Computed values

Calculations on I41/amd GdVO4(110)/P21/c La2Si2O7(001) with r2SCAN+rVV10 yield a work of separation of 0.88 J/m², a shortest distance across of 2.20 Å and an interface dipole of 0.21 eV.

Calculations on P6/mmm TaB2(0001)/I41/amd TiO2(112) with r2SCAN+rVV10 (remark: this method failed a lab check: work of separation) yield a work of separation of 2.17 J/m².

Calculations on the amorphous HfO2/SiGe interface with r2SCAN (remark: a learned potential made the glass; this method failed its lab check) yield an insulator density of 8.912 g/cm³ and an insulator's optical permittivity of 4.128.

With r2SCAN, we obtain for the amorphous Si0.6Ga0.4O1.8/monolayer MoS2 interface (remark: a learned potential made the glass; this method failed its lab check) an insulator density of 2.981 g/cm³ and an insulator's optical permittivity of 2.413.

With r2SCAN+rVV10, we obtain for Pnnm CuSe2(010) on R-3c Al2O3(01-12) (remark: this method failed a lab check: work of separation) a work of separation of 0.43 J/m².

Calculations on the TaC/GaN(000-1) contact with r2SCAN yield an interface energy of -0.21 J/m².

With r2SCAN with HSE06 band edges, we obtain for the interface between largely disordered AlHf and amorphous HfO2, interfacial oxygen 4.5 nm⁻² (remark: a learned potential made the glass; doubtful) a hole barrier of 4.505 eV.

With r2SCAN, we obtain for the amorphous Sc0.5Ti0.5O1.07N0.46/In2AsP interface (remark: a learned potential made the glass; this method failed its lab check) an insulator density of 3.669 g/cm³ and an insulator's optical permittivity of 5.401.

Calculations on a Cmcm Pd3Te2(010) contact to Fm-3m KF(100) with r2SCAN+rVV10 with HSE06 band edges (remark: this method failed a lab check: a barrier's change between two metals on one substrate) yield an electron barrier of 3.88 eV and a hole barrier of 4.52 eV.

Calculations on I-42d CuAlTe2(110) covered by R-3m KHoS2(10-14) with r2SCAN+rVV10 with HSE06 band edges (remark: 4f levels left out) yield a valence offset (film less substrate) of -1.93 eV and a conduction offset (film less substrate) of -0.86 eV.

With r2SCAN+rVV10, we obtain for the interface between In(101) and ZrO2(110) (polar orthorhombic hafnia structure) (remark: this method failed a lab check: a work of adhesion's change between two substrates) a work of separation of 0.89 J/m² and a work of adhesion (at most twice the metal's surface energy) of 0.89 J/m².

With r2SCAN+rVV10 with HSE06 band edges, we obtain for a vertical CdI2/MoS2 heterostructure of monolayers an electron barrier from the lower sheet into the upper of 0.597 eV.